[r2SCAN meta-GGA] Li₂CaPbCl₆ (space group R3): ab-plane effective electron mass = 1.4 m0, electron effective mass along [001] = 1.1 m0